Simulation summary

crystal & symmetry & case & theory & remark & result \\
\hline
rhodium & Fm-3m, no. 225 & freestanding (111) thin film (t = 1.1 nm), 5 layers of atoms, upper face decorated with ordered chlorine adatoms (8 nm⁻²), J ∥ [10-1], T = 300 K, decomposed by projected weight in spheres around the atoms & DFT (r2SCAN) & the adsorbed atoms are so close that they probably repel and overlap & share of the ballistic conductance (on the adsorbed Cl) 1.6 %; share of the ballistic conductance (layer 1 from the top) 18.7 %; share of the ballistic conductance (layer 2 from the top) 19.2 %; share of the ballistic conductance (layer 3 from the top) 16.9 %; share of the ballistic conductance (layer 4 from the top) 20.3 %; share of the ballistic conductance (layer 5 from the top) 23.3 % \\
W & Im-3m & free-standing 0.8 nm diameter [110] nanowire, 14 atoms per repeat, 300 K, current along the wire, by projection on atomic spheres & DFT (r2SCAN) & magnetic here, unlike the bulk, perhaps spuriously; functionals differ widely on its moments; another spin state competes; the k-mesh may miscount a channel & share of the ballistic conductance (on the undercoordinated atoms) 96.0 % \\
cobalt monosilicide & P2$_1$3, no. 198 & freestanding (100) thin film (t = 0.66 nm), from projections on atom-centered spheres, film 12 atomic layers thick, both surfaces ending in Co/Si and cut 0.87 Å above the next Co/Si layer, ordered adsorption of 5.2 F atoms per nm² on the upper one, current flow at 300 K along the in-plane <100> direction that conducts better & DFT (r2SCAN) & magnetic here, unlike the bulk, perhaps spuriously; functionals differ widely on its moments & share of the ballistic conductance (on the adsorbed F) 0.3 %; share of the ballistic conductance (layer 1 from the top, Co) 20.8 %; share of the ballistic conductance (layer 2 from the top, Si) 0.7 %; share of the ballistic conductance (layer 3 from the top, Si) 2.1 %; share of the ballistic conductance (layer 4 from the top, Co) 13.5 %; share of the ballistic conductance (layer 5 from the top, Co) 11.2 % \\
MoSi2 & I4/mmm & free-standing 0.68 nm thick (110) film, 3 atomic layers, with 5.6 N atoms/nm² adsorbed in an ordered layer on the top face, 300 K, current along [1-1-1], by projection on atomic spheres & DFT (r2SCAN) & - & share of the ballistic conductance (on the adsorbed N) 5.0 %; share of the ballistic conductance (layer 1 from the top, Mo/Si) 26.6 %; share of the ballistic conductance (layer 2 from the top, Mo/Si) 8.1 %; share of the ballistic conductance (layer 3 from the top, Mo/Si) 60.3 % \\